Calculated properties

- substitutional chlorine impurity (Cl_O) in low-density (5.53 g cm⁻³) amorphous InGaZnO4, O site originally coordinated by Ga (1.87 Å) and three In (2.11, 2.24 and 2.42 Å): DFT-r2SCAN (remark: a learned potential made the glass; not checked against measurements; one site in one model; includes a lasting rearrangement of the glass) energy change on filling the oxygen vacancy from ½Cl2 (charge 0 before and +1 after, Fermi level at the conduction band edge, negative if favourable) -1.51 eV, energy change on filling the oxygen vacancy from ½Cl2 (charge +2 before and +1 after, Fermi level at the conduction band edge, negative if favourable) -1.11 eV
- reaction Rh(Me-amd)(CO)2* + H* → Rh(CO)2* + HMe-amd* on Si-terminated MnP-type RhSi(011) (axes b < a < c), HMe-amd: N,N'-dimethylacetamidine, Me-amd: N,N'-dimethylacetamidinate: harmonic transition-state theory on RPBE//rev-vdW-DF2 log10 k_fwd (s⁻¹ per site, unit coverages) at 200 °C 7.5, log10 k_fwd (s⁻¹ per site, unit coverages) at 300 °C 8.4, log10 k_fwd (s⁻¹ per site, unit coverages) at 400 °C 9.1, base-10 logarithm of the per-site reverse rate constant in s⁻¹ at 300 °C and unit coverages -0.1
- a-SiO2 terminated by OH at an areal density of 4.1 nm⁻², band of the antisymmetric Si-Cl stretch of Cl bonded to Si (3 modes per cell) at the reacting site after the step O-H* + Si2Cl6 → O-Si(SiCl3)Cl2* + HCl (SiCl3 = trichlorosilyl), cell area 1.5 nm²: rev-vdW-DF2 (remark: one small patch, and a learned potential made the glass; the product may have lower forms) mean length of the bonds involved in the stretch 2.051 Å
- hydroxylated m-ZrO2(-111) with 4.5 bridging OH/nm², band of the O-H stretch of OH bonded to two Zr (the higher in wavenumber of 2 such; one mode per cell) at the reacting site after the step O-H* + HfCl4 → O-HfCl3* + HCl, cell area 1.3 nm²: DFT-PBEsol (remark: not checked against measurements; the product may have lower forms) IR intensity per cell with the field normal to the surface 11 km/mol